Calculated properties

1. C6H6S6 (P21/c), at 4.5 GPa: r²SCAN+D3(BJ) (remark: doubtful) reciprocal of the direction-averaged inverse hole effective mass 2.024 m_0